Crystal & System & Functional & Remark & Result \\
\hline
rutile (TiO2) & Au in an interstitial position (Au(i)) & DD-RSH-CAM & a lower state may be missing; spin-orbit coupling matters here, and is left out; less sure for a partly filled d or f shell; an unsure finite-size correction; this method missed its lab check & (3+/5+) transition level above the valence band 1.57 eV; (3+/5+) transition level below the conduction band 2.50 eV \\
the reaction RhCl3* + Si* → RhCl2* + SiCl* on Si-terminated MnP-type RhSi(011) (axes b < a < c) & - & optB88-vdW//rev-vdW-DF2 & this method puts whole depositions too far uphill & ΔE_rxn (species adsorbed separately) -0.44 eV \\
a-Ga-Zn-O (cation ratio Ga:Zn = 1:5) & O atom (bonded to 4 Zn; 2.64 Å from the defect) at an O vacancy (charge +2; the missing O was bonded to 4 Zn; nearest metals Zn at 2.1 Å, Zn at 2.3 Å, Zn at 2.3 Å, Zn at 2.4 Å and Zn at 2.9 Å) & r²SCAN & not checked against measurements; a learned potential made the glass; without the cell's charged background, about 0.2 eV higher per unit of positive charge; with the core hole its sign may differ & O 1s XPS binding energy shift (initial-state approximation) referenced to the mean of all O sites in the defect-free film 0.26 eV; initial-state O 1s core-level binding energy shift relative to the same atom in the defect-free structure 0.46 eV \\
2H-AlN & - & optB88-vdW//rev-vdW-DF2 & not checked against measurements & free energy of formation at 200 °C from solid aluminum and N2 gas at 1 bar, with harmonic phonons -1.393 eV atom⁻¹; free energy of formation at 300 °C from solid aluminum and N2 gas at 1 bar, with harmonic phonons -1.339 eV atom⁻¹; free energy of formation at 400 °C from solid aluminum and N2 gas at 1 bar, with harmonic phonons -1.286 eV atom⁻¹ \\
F⁻ formation from gaseous SiFBr2 by electron-induced ion-pair dissociation, leaving SiBr2⁺ & - & PBE0-D3(BJ)//ωB97X-D3(BJ) & not checked against measurements & thermochemical onset at 0 K 10.52 eV \\
gaseous ZrCl⁻ & triplet, anion of: zirconium monochloride & r2SCAN-D4//ωB97X-D3(BJ) & the singlet is spin-contaminated, so the true gap is probably about twice this & E_el(S = 0) − E_el(S = 1) 0.22 eV \\
zinc-blende-type GaN alloyed with Mg and Zr at cation fractions of 8.33% and 8.33%, respectively & no applied stress, one SQS realization with cell contents Ga40Mg4Zr4N48 & LDA & not checked against measurements & a-axis length 4.513 Å \\
bare (010) surface of NiSi (space group Pnma, b < a and b < c) & N atom (in C3H10AlN; bonded to 3 C and Al) of reacted AlH3(NMe3) (split into C3H11AlN (on Ni and Si) and H (on Si)), areal coverage of 0.89 per square nanometer & r2SCAN ΔSCF on r2SCAN+rVV10 geometries & its lab check passed, but had no case like this; the thin slab distorts; the surface is metastable, as it has a lower form; other products may be lower; the hole is probably overscreened in this small cell & BE(N 1s) relative to the Fermi edge with single-line experimental calibration 401.42 eV \\
m-ZrO2 (space group P21/c) with substitutional Y at 12.5% and Si at 6.25% of cation sites plus charge-compensating vacancies at 3.12% of O sites & no applied stress, one SQS realization with cell contents Zr26Y4Si2O62 & r²SCAN & not checked against measurements; the monoclinic phase is strongly distorted & computed band gap (counting any defect levels) 4.31 eV \\
gas-phase reaction Co(SiCl3)(CO)4 → Co(SiCl3)(CO)3 + CO & - & a collision-limit estimate on ωB97M-V//PBE0-D3(BJ) & not checked against measurements; a ground state's spin is unsure & log10 of the upper-bound first-order rate constant (s⁻¹) in the high-pressure limit at 200 °C 3.5; log10 of the upper-bound first-order rate constant (s⁻¹) in the high-pressure limit at 300 °C 6.2; log10 of the upper-bound first-order rate constant (s⁻¹) in the high-pressure limit at 400 °C 8.0 \\
Si–N bond cleavage in the silicon nitride cluster model Si(NH2)2F-NHSiH3 by two HF molecules in aqueous solution & 3 additional explicit water molecules, 1 M preassociated etchant, associative pathway & r2SCAN-D4/SMD//B3LYP-D4 & this method missed its lab check; in ωB97M-V/SMD it lies below a neighboring minimum, so is no barrier from that side & Gibbs free energy of TS3 (Si-F bond formation) relative to the separated reactants at 25 °C -61.0 kJ mol⁻¹ \\
atomic carbon adsorbed as a layer on Si-terminated Mo5Si3(110) & simulation cell of 1.01 nm² in the surface plane & optB88-vdW//rev-vdW-DF2 & not checked against measurements; the surface itself rearranges & average formation energy per adsorbed species at 8.0 per square nanometre, relative to CH4 and H2 in the gas phase 2.25 eV; average formation energy per adsorbed species at 9.9 per square nanometre, relative to CH4 and H2 in the gas phase 2.26 eV; average formation energy per adsorbed species at 11.9 per square nanometre, relative to CH4 and H2 in the gas phase 2.38 eV; average formation energy per adsorbed species at 12.9 per square nanometre, relative to CH4 and H2 in the gas phase 2.43 eV \\
mono-H-terminated Si(111), one H per top-layer Si & etch step Cl(g) → Cl (on the site's own Si), with none of the surface's bonds parted (the first reaction of Cl• near the Si-Si back bond of (*Si)3SiCl), lateral cell area of 1.15 nm² & r2SCAN+rVV10 & its electronic state is in doubt; without the halogen atom's spin-orbit coupling & zero-point vibrational energy correction to the reaction energy, separated reactants to product 0.01 eV \\
bare TiC(100) & reaction HfCl4 → HfCl3* + Cl*, 1.21 nm² cell & optB88-vdW//r2SCAN+rVV10 & not checked against measurements & energy change of reaction from isolated reactants to adsorbed products -1.20 eV \\
He–Cr pair (neutral atoms, isolated) & lowest-energy electronic solution found, vs. two non-interacting atoms & scalar-relativistic Hartree-Fock & not checked against measurements & pair potential V(r) at r = 0.25 Å 745.4 eV; pair potential V(r) at r = 0.3 Å 495.9 eV; pair potential V(r) at r = 0.35 Å 339.6 eV; pair potential V(r) at r = 0.4 Å 239.4 eV; pair potential V(r) at r = 0.45 Å 173.7 eV; pair potential V(r) at r = 0.5 Å 129.6 eV \\
clean (0001) facet of Ru & reaction [C4H10O3P]H* + HfI4 → [C4H10O3P]HfI3* + HI at a full inhibitor layer of butylphosphonic acid (bound by BuPO3H2 → PC4H10O3* + ½ H2; 5.7 per nm²), at a gas pressure of 10 Pa, in a 1.57 nm² simulation cell & transition-state theory on r2SCAN+rVV10 & not checked against measurements; from a constrained structure, not a true saddle; the final products' energy is unknown; the reference layer relaxed to a lower form; with estimated vibrations & log10 of the site-normalised net rate (s⁻¹) at 150 °C, parallel reactions not considered -43.4; log10 of the site-normalised net rate (s⁻¹) at 250 °C, parallel reactions not considered -35.4; log10 of the site-normalised net rate (s⁻¹) at 350 °C, parallel reactions not considered -30.0 \\
a-Ga-Zn-O (cation ratio Ga:Zn = 1:2) & O atom (bonded to 1 Ga and 3 Zn; 3.55 Å from the defect) at interstitial H (charge -1; as a hydroxyl; nearest metals Ga at 2.3 Å, Ga at 2.5 Å, Ga at 2.6 Å, Zn at 3.1 Å and Zn at 3.1 Å) & r²SCAN & not checked against measurements; a learned potential made the glass; metals trap two of the electrons, and in HSE06 such forms are almost never as stable as charge +1; without the cell's charged background, about 0.2 eV higher per unit of positive charge; with the core hole its sign may differ & O 1s XPS binding energy shift (initial-state approximation) referenced to the mean of all O sites in the defect-free film 0.41 eV; initial-state O 1s core-level binding energy shift relative to the same atom in the defect-free structure 0.08 eV \\
amorphous In-Ga-Zn-O (In:Ga:Zn = 1:1:4) & Zn atom (bonded to 4 O; 2.40 Å from the defect) at interstitial H (charge +1; as a hydroxyl; nearest metals Zn at 2.3 Å, Zn at 2.4 Å, Zn at 2.4 Å, In at 2.5 Å and Zn at 2.6 Å) & r²SCAN & not checked against measurements; a learned potential made the glass; includes a lasting rearrangement of the glass; without the cell's charged background, about 0.2 eV higher per unit of positive charge; with the core hole its sign may differ & Zn 1s XPS binding energy shift (initial-state approximation) referenced to the mean of all Zn sites in the defect-free film 0.17 eV; initial-state Zn 1s core-level binding energy shift relative to the same atom in the defect-free structure 0.14 eV \\
interstitial H near the interface of Hf0.5Zr0.5O2/SiO2 on Si(001) & 6.5 Å into the Si from interface 1, the upper (001) face of Si against SiO2, bonded to 2 Si at charge +1, bonded to 1 Si at charge -1 & HSE06 & one site in one model & integrated spin density in charge state -1 0.00 μ_B; length of the shortest bond formed by the H atom, with Si, charge state -1 1.723 Å; net atomic charge on the H atom from IAO population analysis, charge state -1 -0.25 e \\
gaseous SnH3(NEtMe) & - & PBE0-D3(BJ) & - & smallest Sn-H interatomic distance, central atom to ligand 1.706 Å; longest Sn-H bond length, centre to ligand 1.721 Å; r(Sn-N) between the central atom and the ligand 2.040 Å; q(Sn) of the central atom, IAO 0.81 e; q_Bader(Sn), central atom 1.59 e \\
a regular O atom near the interface of amorphous HfO2 on amorphous InGaZn4O7 & 2.9 Å into the amorphous InGaZn4O7 from interface 2, total charge +1, reaction: O-H → H on another O, sought towards the channel's middle & r²SCAN & one path at one site in one model; the reactants have a lower arrangement; not checked against measurements & E_a,fwd 0.34 eV; ΔE_rxn 0.17 eV \\
low-density amorphous InGaZnO4 (5.24 g/cm³) & O atom (bonded to 3 In at 2.04 to 2.11 Å), defect-free, melt-quenched sample 4 & r2SCAN with semicore states & such values missed their lab check; a learned potential made the glass & ¹⁷O quadrupolar coupling constant C_Q 5.07 MHz \\
O–As pair (neutral atoms, isolated) & lowest-energy electronic solution found, vs. two non-interacting atoms & scalar-relativistic MP2 & not checked against measurements & pair potential V(r) at r = 0.15 Å 8898.1 eV; pair potential V(r) at r = 0.2 Å 5085.9 eV; pair potential V(r) at r = 0.25 Å 3240.3 eV; pair potential V(r) at r = 0.3 Å 2183.1 eV; pair potential V(r) at r = 0.35 Å 1479.1 eV; pair potential V(r) at r = 0.4 Å 1027.2 eV \\
a-In-Ga-O (cation ratio In:Ga = 3:1) & In atom (bonded to 6 O at 2.12 to 2.30 Å), defect-free, melt-quenched sample 4 & LAK on r2SCAN geometries & such values missed their lab check, which had only other elements; a learned potential made the glass & nuclear quadrupole interaction constant C_Q(¹¹⁵In) 156 MHz \\